Relaxed structures from a DFT study of N on Si's site at the Si core of the 30° Shockley partial in SiC (F-43m)

They can include metastable forms and reference structures, such as a clean host or a free molecule. Learned potentials proposed many of the starting structures, and made any amorphous part.

The defect in the dipole's cell (C288NSi287, charge +1), relaxed in r2SCAN:
576
Lattice="16.4965 -15.1155 0.7512 15.6266 15.1155 -0.6638 0 0 12.3218" pbc="T T T"
C 9.622 7.232 -0.273
Si 20.343 5.345 -0.168
C 20.323 7.226 -0.174
Si 11.418 7.858 -0.189
Si 22.097 7.862 -0.23
C 11.428 9.749 -0.168
C 16.853 2.197 -0.054
Si 13.288 2.837 -0.09
Si 18.617 2.824 -0.078
C 13.255 4.746 -0.142
C 18.572 4.712 -0.123
Si 15.053 5.347 -0.119
C 15.178 7.288 -0.126
N 16.768 7.853 -0.123
C 16.771 9.534 -0.111
Si 18.554 10.315 -0.126
Si 13.216 10.373 -0.107
C 18.55 12.208 -0.072
Si 11.672 0.306 0.041
Si 16.935 0.307 0.031
C 13.269 12.257 -0.037
Si 15.068 12.883 -0.017
C 9.978 -0.357 0.115
Si 9.99 -2.249 0.228
Si 20.632 -2.187 0.179
C 22.521 -5.332 0.318
C 24.322 -2.759 0.334
Si 8.256 -4.813 0.365
Si 24.315 -4.68 0.387
C 8.273 -2.993 0.36
C 6.462 -5.391 0.452
Si 4.701 -2.249 0.546
Si 26.148 -2.172 0.653
C 4.732 -0.35 0.656
Si 3.048 0.313 0.744
C 31.685 -0.336 0.845
Si 29.93 0.313 0.897
C 3.239 2.204 0.914
C 26.303 -0.285 0.955
Si 5.06 2.819 0.975
Si 26.523 2.894 1.136
C 5.102 4.712 1.058
C 26.543 4.766 1.169
Si 6.908 5.32 1.189
C 17.565 7.294 1.244
Si 8.715 7.875 1.239
C 7.369 -0.5 1.257
C 8.791 2.149 1.317
C 24.75 2.349 1.256
C 10.538 4.708 1.327
Si 22.994 5.388 1.286
C 12.348 7.23 1.347
C 22.977 7.256 1.294
Si 19.414 7.87 1.337
Si 10.571 2.814 1.385
Si 21.271 2.846 1.401
C 15.903 4.707 1.429
C 21.231 4.732 1.364
Si 12.327 5.34 1.381
Si 17.653 5.352 1.377
Si 14.14 7.871 1.413
C 14.106 9.744 1.435
C 19.433 9.733 1.399
C 23.087 -0.307 1.491
C 14.182 2.198 1.474
C 19.513 2.21 1.466
Si 15.952 2.818 1.475
Si 15.889 10.323 1.452
C 15.944 12.221 1.492
Si 17.721 12.881 1.495
C 12.525 -0.323 1.619
C 17.844 -0.316 1.584
Si 9.003 0.272 1.571
Si 14.28 0.308 1.583
Si 19.599 0.32 1.553
Si 24.727 0.53 1.592
C 14.404 -12.908 1.692
Si 16.187 -12.276 1.672
C 16.232 -10.386 1.731
Si 18.019 -9.757 1.742
Si 16.22 -4.721 1.738
C 16.172 -2.834 1.688
Si 12.609 -2.21 1.706
Si 17.942 -2.204 1.684
Si 12.69 -9.739 1.779
C 12.688 -7.858 1.797
C 18.033 -7.866 1.765
Si 14.464 -7.233 1.765
Si 19.821 -7.239 1.8
C 14.445 -5.348 1.753
C 19.812 -5.347 1.781
Si 10.888 -4.734 1.816
Si 21.598 -4.711 1.83
C 10.854 -2.852 1.78
C 21.556 -2.82 1.765
Si 7.36 -2.301 1.839
Si 23.333 -2.157 1.786
C 23.422 -7.884 1.919
Si 9.134 -7.247 1.896
C 9.122 -5.379 1.909
C 25.223 -5.329 1.964
Si 5.582 -4.76 2.007
C 5.588 -2.893 2.036
Si 27.026 -4.724 2.112
Si 5.797 0.272 2.113
C 27.067 -2.833 2.188
Si 28.882 -2.216 2.263
C 2.19 -0.339 2.275
Si 0.445 0.309 2.325
C 29.03 -0.325 2.415
Si 27.296 0.324 2.504
C 5.991 2.152 2.505
C 27.378 2.224 2.646
Si 25.659 5.386 2.731
Si 7.82 2.745 2.78
Si 23.889 2.949 2.825
C 7.82 4.666 2.765
C 23.872 4.802 2.815
Si 9.614 5.322 2.84
C 9.626 7.23 2.802
Si 22.078 7.871 2.84
C 22.16 2.229 2.942
C 13.223 4.708 2.939
C 18.555 4.751 2.934
Si 20.333 5.355 2.904
C 20.281 7.234 2.885
Si 11.422 7.859 2.886
Si 16.742 7.871 2.923
C 11.425 9.752 2.912
Si 22.223 0.335 3.042
C 11.485 2.185 2.968
C 16.854 2.201 3.025
Si 13.266 2.818 2.993
Si 18.61 2.844 2.991
Si 15 5.333 2.963
C 14.987 7.224 2.954
C 16.777 9.741 2.981
Si 13.213 10.375 2.98
Si 18.561 10.37 2.96
C 13.262 12.261 3.045
C 18.601 12.255 3.007
C 15.191 -0.319 3.128
C 20.484 -0.305 3.12
Si 11.585 0.302 3.134
Si 16.944 0.311 3.11
Si 15.06 12.882 3.06
C 17.061 -12.911 3.201
Si 18.858 -12.278 3.213
C 13.51 -2.84 3.245
C 18.854 -2.831 3.25
Si 15.271 -2.207 3.216
C 9.79 -0.342 3.216
Si 13.53 -12.268 3.252
C 13.567 -10.378 3.303
C 18.908 -10.387 3.283
Si 15.347 -9.751 3.281
Si 20.704 -9.764 3.338
C 15.354 -7.863 3.302
Si 11.8 -7.236 3.35
Si 17.136 -7.236 3.302
C 11.784 -5.358 3.341
C 17.12 -5.347 3.288
Si 13.552 -4.724 3.294
Si 18.902 -4.72 3.304
Si 9.944 -2.219 3.313
Si 20.628 -2.192 3.265
C 10.027 -7.866 3.41
C 20.725 -7.866 3.355
Si 22.52 -7.238 3.43
C 22.524 -5.328 3.398
C 24.331 -2.748 3.411
C 6.45 -5.373 3.533
Si 8.217 -4.734 3.452
Si 24.318 -4.676 3.467
C 8.177 -2.817 3.451
Si 4.769 -2.242 3.623
Si 26.178 -2.184 3.731
C 4.948 -0.351 3.713
Si 3.148 0.3 3.805
C 31.658 -0.336 3.925
C 26.42 -0.317 4.047
Si 29.909 0.313 3.986
Si 24.773 0.529 3.958
C 3.262 2.194 3.987
Si 5.075 2.809 4.047
C 5.108 4.708 4.13
Si 26.537 2.902 4.222
C 24.779 2.344 4.342
C 26.547 4.771 4.251
Si 6.91 5.319 4.265
Si 8.716 7.874 4.318
C 8.753 2.127 4.417
C 10.521 4.693 4.412
C 21.22 4.738 4.44
Si 22.984 5.393 4.371
C 12.307 7.222 4.444
C 22.962 7.259 4.369
C 19.503 2.221 4.541
Si 10.552 2.795 4.472
Si 21.262 2.853 4.482
C 15.901 4.712 4.507
Si 12.31 5.328 4.463
Si 17.669 5.344 4.491
C 17.65 7.226 4.459
Si 14.089 7.852 4.491
Si 19.422 7.854 4.454
C 14.107 9.74 4.511
C 19.426 9.729 4.482
Si 15.89 10.371 4.531
C 23.195 -0.269 4.598
Si 14.282 0.307 4.645
Si 19.585 0.328 4.639
C 14.182 2.195 4.551
Si 15.95 2.823 4.554
C 15.937 12.255 4.584
Si 17.724 12.896 4.568
C 12.531 -0.328 4.667
C 17.835 -0.315 4.668
C 14.397 -12.907 4.773
Si 16.181 -12.273 4.752
C 16.23 -10.383 4.811
Si 18.017 -9.753 4.823
C 18.034 -7.862 4.845
Si 14.465 -7.232 4.848
C 14.445 -5.347 4.836
Si 16.219 -4.72 4.821
C 10.854 -2.858 4.835
C 16.171 -2.833 4.771
C 21.573 -2.806 4.845
Si 12.609 -2.214 4.773
Si 17.939 -2.202 4.767
Si 8.929 0.262 4.823
Si 12.692 -9.735 4.861
C 12.689 -7.855 4.88
Si 19.823 -7.235 4.881
C 19.816 -5.341 4.862
Si 10.887 -4.739 4.882
Si 21.604 -4.702 4.91
Si 23.362 -2.138 4.873
C 23.424 -7.886 4.996
Si 9.125 -7.249 4.954
C 9.121 -5.383 4.954
C 25.222 -5.33 5.044
Si 5.573 -4.766 5.101
C 5.576 -2.901 5.149
Si 7.337 -2.296 5.102
Si 27.024 -4.726 5.197
C 27.063 -2.834 5.281
C 2.204 -0.327 5.321
Si 28.877 -2.209 5.352
Si 0.451 0.311 5.381
Si 5.721 0.292 5.367
C 29.008 -0.317 5.518
Si 27.251 0.337 5.604
C 5.958 2.178 5.604
C 7.34 -0.49 5.681
C 27.378 2.229 5.731
C 7.811 4.673 5.848
Si 25.651 5.388 5.811
Si 7.799 2.76 5.872
Si 23.892 2.909 5.893
C 23.871 4.782 5.889
Si 9.606 5.322 5.923
C 9.612 7.229 5.888
Si 22.081 7.863 5.932
C 11.5 2.185 6.045
C 22.154 2.233 6.016
C 13.223 4.71 6.019
C 18.562 4.725 6.037
Si 15 5.335 6.04
Si 20.332 5.352 5.994
C 14.987 7.223 6.029
C 20.307 7.23 5.988
Si 11.404 7.854 5.972
Si 16.759 7.855 6.033
C 11.425 9.747 5.993
Si 18.549 10.365 6.037
Si 22.255 0.348 6.104
C 16.85 2.199 6.107
Si 13.271 2.823 6.07
Si 18.611 2.838 6.082
C 16.772 9.736 6.057
Si 13.217 10.372 6.054
C 18.569 12.246 6.089
C 13.27 12.26 6.124
Si 15.066 12.898 6.144
C 15.173 -0.319 6.211
C 20.498 -0.294 6.184
Si 11.667 0.299 6.202
Si 16.934 0.311 6.192
C 17.064 -12.91 6.274
Si 13.528 -12.268 6.336
Si 18.861 -12.278 6.287
C 13.499 -2.836 6.327
C 18.857 -2.828 6.328
Si 15.264 -2.206 6.297
Si 20.631 -2.183 6.341
C 9.974 -0.363 6.276
C 13.567 -10.378 6.384
C 18.909 -10.387 6.358
Si 15.347 -9.752 6.362
Si 20.707 -9.768 6.415
C 15.356 -7.863 6.382
C 20.727 -7.869 6.434
Si 11.792 -7.232 6.43
Si 17.137 -7.235 6.383
C 11.773 -5.352 6.422
C 17.122 -5.347 6.368
Si 13.546 -4.722 6.375
Si 18.904 -4.718 6.384
Si 9.988 -2.253 6.389
C 10.011 -7.852 6.489
Si 22.521 -7.241 6.51
C 22.522 -5.332 6.479
Si 8.251 -4.815 6.527
Si 24.316 -4.681 6.548
C 8.272 -2.995 6.521
C 24.323 -2.759 6.495
C 6.459 -5.391 6.613
Si 4.707 -2.232 6.708
Si 26.15 -2.173 6.814
C 4.736 -0.338 6.818
Si 3.049 0.318 6.905
C 31.685 -0.325 7.005
C 26.305 -0.286 7.116
Si 29.93 0.316 7.058
C 3.238 2.208 7.075
Si 5.06 2.82 7.136
C 5.102 4.713 7.22
Si 26.522 2.894 7.296
C 26.541 4.766 7.328
C 7.369 -0.502 7.419
C 24.749 2.349 7.416
Si 6.907 5.32 7.351
Si 22.987 5.39 7.449
Si 8.714 7.874 7.404
C 8.787 2.145 7.479
Si 10.566 2.809 7.545
C 10.528 4.702 7.49
C 21.223 4.737 7.53
Si 12.313 5.332 7.542
C 12.308 7.224 7.526
C 22.965 7.258 7.46
Si 19.424 7.856 7.545
C 14.18 2.195 7.634
C 19.507 2.222 7.632
Si 15.949 2.823 7.634
Si 21.267 2.852 7.564
C 15.901 4.712 7.589
Si 17.669 5.345 7.583
C 17.651 7.227 7.597
Si 14.089 7.853 7.561
C 14.106 9.74 7.593
C 19.428 9.732 7.56
Si 15.889 10.371 7.603
C 17.843 -0.315 7.745
C 23.086 -0.307 7.651
Si 9.001 0.269 7.731
Si 14.278 0.308 7.744
Si 19.596 0.328 7.715
C 15.935 12.254 7.671
Si 17.722 12.894 7.656
Si 16.186 -12.276 7.833
C 16.172 -2.833 7.849
Si 17.942 -2.202 7.845
C 12.524 -0.325 7.78
Si 24.727 0.53 7.751
C 14.402 -12.905 7.853
C 16.233 -10.386 7.892
Si 18.019 -9.757 7.903
Si 12.689 -9.738 7.939
C 18.034 -7.866 7.926
Si 14.464 -7.233 7.926
C 14.445 -5.348 7.913
C 19.812 -5.347 7.942
Si 16.22 -4.72 7.899
C 10.853 -2.853 7.941
C 21.556 -2.82 7.925
Si 12.608 -2.211 7.867
Si 23.333 -2.157 7.946
C 12.687 -7.858 7.957
Si 19.822 -7.239 7.961
Si 10.886 -4.735 7.977
Si 21.598 -4.711 7.99
Si 7.359 -2.302 8.001
C 23.422 -7.885 8.082
Si 9.126 -7.247 8.059
C 9.12 -5.379 8.07
C 25.223 -5.33 8.126
Si 5.576 -4.761 8.168
C 5.589 -2.892 8.197
Si 27.025 -4.726 8.273
C 27.068 -2.834 8.35
Si 5.799 0.274 8.274
Si 28.884 -2.216 8.424
C 2.192 -0.33 8.438
Si 0.444 0.308 8.491
C 29.032 -0.324 8.577
Si 27.298 0.324 8.665
C 5.992 2.153 8.667
C 27.378 2.224 8.806
Si 7.819 2.746 8.942
C 7.819 4.665 8.929
Si 25.659 5.386 8.891
Si 23.889 2.949 8.985
C 23.872 4.801 8.975
Si 9.613 5.321 9.004
C 9.623 7.229 8.975
Si 22.08 7.872 9.021
C 11.484 2.185 9.128
C 22.16 2.228 9.101
C 13.223 4.708 9.1
C 18.556 4.752 9.139
Si 15 5.332 9.118
Si 20.334 5.356 9.082
C 14.986 7.223 9.105
C 20.286 7.235 9.089
Si 11.419 7.858 9.057
Si 16.741 7.87 9.144
C 16.777 9.74 9.132
C 11.424 9.75 9.076
Si 13.212 10.373 9.131
Si 18.56 10.37 9.113
Si 22.223 0.334 9.202
C 16.854 2.201 9.186
Si 13.265 2.818 9.152
Si 18.61 2.844 9.172
C 13.261 12.259 9.209
C 18.601 12.254 9.168
Si 15.061 12.876 9.232
C 15.191 -0.319 9.289
C 20.484 -0.306 9.28
Si 11.584 0.302 9.294
Si 16.944 0.311 9.271
C 17.06 -12.911 9.363
Si 13.53 -12.268 9.413
Si 18.857 -12.278 9.375
C 18.907 -10.387 9.445
Si 15.347 -9.752 9.441
C 17.12 -5.348 9.449
C 13.51 -2.84 9.406
C 18.854 -2.831 9.41
Si 15.271 -2.206 9.377
Si 20.628 -2.193 9.425
C 9.79 -0.342 9.377
C 13.566 -10.378 9.464
Si 20.704 -9.764 9.5
C 15.354 -7.863 9.462
C 20.724 -7.866 9.516
Si 11.8 -7.236 9.51
Si 17.136 -7.236 9.462
C 11.784 -5.358 9.502
Si 13.552 -4.724 9.454
Si 18.902 -4.72 9.465
Si 9.944 -2.219 9.474
C 10.027 -7.866 9.569
Si 22.519 -7.238 9.593
C 22.523 -5.328 9.559
Si 8.217 -4.734 9.613
Si 24.318 -4.676 9.628
C 8.177 -2.817 9.613
C 24.332 -2.748 9.571
C 6.451 -5.373 9.695
Si 4.769 -2.242 9.782
Si 26.178 -2.184 9.891
C 4.948 -0.352 9.874
Si 3.147 0.299 9.968
C 31.66 -0.342 10.098
Si 24.774 0.528 10.117
C 26.42 -0.318 10.208
Si 29.91 0.311 10.15
C 3.262 2.193 10.15
Si 5.075 2.808 10.21
C 5.108 4.707 10.293
Si 26.537 2.902 10.382
C 26.548 4.771 10.411
Si 6.91 5.319 10.428
C 24.78 2.343 10.502
Si 22.992 5.391 10.533
C 22.976 7.258 10.535
Si 8.714 7.875 10.483
C 8.756 2.13 10.579
Si 10.557 2.8 10.633
Si 21.267 2.847 10.645
C 10.53 4.699 10.575
C 21.229 4.732 10.606
Si 12.323 5.335 10.624
C 12.343 7.225 10.624
Si 14.137 7.868 10.642
C 19.43 9.73 10.642
C 14.184 2.198 10.712
C 19.509 2.21 10.708
Si 15.952 2.817 10.713
C 15.903 4.706 10.667
Si 17.653 5.349 10.698
Si 19.413 7.868 10.659
C 14.105 9.74 10.67
Si 15.89 10.316 10.681
Si 17.724 12.881 10.729
C 12.532 -0.326 10.828
C 17.836 -0.317 10.829
C 23.196 -0.271 10.757
Si 14.283 0.308 10.806
Si 19.587 0.32 10.802
C 17.565 7.285 10.805
C 15.947 12.214 10.763
C 14.397 -12.908 10.934
Si 16.181 -12.274 10.914
C 16.171 -2.834 10.932
Si 12.609 -2.212 10.934
Si 17.939 -2.204 10.927
C 16.23 -10.384 10.973
Si 18.017 -9.753 10.984
Si 12.693 -9.736 11.021
C 12.69 -7.855 11.04
C 18.033 -7.863 11.006
Si 14.465 -7.232 11.008
Si 19.822 -7.236 11.042
C 14.445 -5.348 10.996
C 19.815 -5.342 11.023
Si 10.889 -4.737 11.043
Si 16.219 -4.721 10.981
C 10.855 -2.857 10.996
C 21.573 -2.807 11.005
Si 23.362 -2.139 11.033
Si 8.931 0.264 10.983
Si 9.134 -7.249 11.117
C 9.123 -5.383 11.115
Si 21.604 -4.704 11.071
C 23.422 -7.885 11.159
C 25.221 -5.329 11.207
Si 5.579 -4.765 11.26
C 5.575 -2.903 11.31
Si 7.337 -2.295 11.263
Si 27.023 -4.725 11.359
C 27.061 -2.834 11.443
Si 28.875 -2.211 11.513
C 2.203 -0.338 11.484
Si 0.453 0.307 11.547
Si 5.72 0.287 11.528
C 29.006 -0.319 11.681
C 7.341 -0.49 11.842
Si 27.25 0.336 11.765
C 5.958 2.174 11.766
C 27.378 2.229 11.892
Si 7.801 2.76 12.033
C 7.814 4.674 12.01
Si 25.655 5.388 11.972
Si 23.895 2.907 12.054
C 23.877 4.78 12.05
Si 9.612 5.325 12.084
C 11.512 2.2 12.207
C 22.158 2.228 12.177
C 20.501 -0.3 12.344
Si 22.257 0.344 12.265
C 17.064 -12.912 12.437
Si 18.861 -12.279 12.449
C 15.174 -0.319 12.372
Si 13.529 -12.269 12.497
C 13.567 -10.379 12.545
C 18.909 -10.388 12.519
Si 15.347 -9.752 12.523
C 15.355 -7.863 12.543
Si 17.137 -7.236 12.543
C 17.122 -5.347 12.529
Si 13.547 -4.721 12.535
Si 18.903 -4.719 12.545
C 13.5 -2.836 12.488
C 18.857 -2.83 12.489
Si 15.264 -2.206 12.458
Si 20.706 -9.768 12.576
C 20.725 -7.869 12.595
Si 11.797 -7.232 12.591
C 11.775 -5.351 12.583
C 10.019 -7.853 12.651
Si 22.519 -7.241 12.672
